First-principles data

| Crystal | Symmetry | experimental value | Method | Remark | Result |
|---|---|---|---|---|---|
| Sm4Cd2PdPtO12 | R3 | - | DFT-HSE06 | 4f levels left out | theoretical SOC-corrected band gap 2.70 eV |
| LiPt2Be | Fm-3m | - | DFT-r2SCAN | - | bulk modulus 182 GPa |
| Ti₂RuIr₂Si₂ | No. 122 | - | DFT-r2SCAN | - | bulk modulus 233 GPa |
| In2AlN3 | Cc | - | r2SCAN+rVV10 | - | bulk modulus 164 GPa |
| BiCdO2I | P4mm | - | r2SCAN+D4 | - | formation energy per atom -1.17 eV/atom |
| Sr16Ti6IrNbO32 | P-1 | - | DFT-r2SCAN | - | electron effective mass 1.21 m0 |
| NaTa25Te6Se4 | P4 | - | r2SCAN+rVV10 | - | bulk modulus 66 GPa |
| Hf2Au2H | P-4m2 | - | DFT-r2SCAN | - | ρ_calc 15.80 g/cm³; atomization energy per atom 4.97 eV/atom; D(EF) 0.226 per eV per atom |
| Ga₂₄NbB₇N₃₂ | No. 1 | - | DFT-HSE06 | - | theoretical SOC-corrected band gap 1.60 eV; ρ_calc 5.65 g/cm³; energy relative to the most stable decomposition products 243 meV atom⁻¹ |
| BaBe₃O₄ | No. 182 | - | DFT-HSE06 | - | theoretical bandgap 5.88 eV |
| Co₃Au₃HgSn₄ | No. 12 | - | DFT-r2SCAN | - | formation energy per atom 0.11 eV/atom |
| LiIn₅Se₄S₄ | No. 216 | - | r2SCANh | - | theoretical bandgap 0.98 eV |
| Na₇O₂(PO₄) | No. 33 | - | DFT-PBEsol | - | bulk modulus 46 GPa |
| rock-salt lithium fluoride | - | shear modulus = 45 GPa, Young's modulus = 110 GPa | r2SCAN+rVV10 | - | elastic shear modulus 60 GPa; Young's modulus 145 GPa |
| ordered KHf₀.₇₅Ti₂.₂₅N₄ | No. 1 | - | DFT-r2SCAN | - | formation energy per atom -1.56 eV/atom |
| Co₃Si₅ | No. 166 | - | DFT-r2SCAN | - | total magnetic moment per atom 0.00 μB/atom |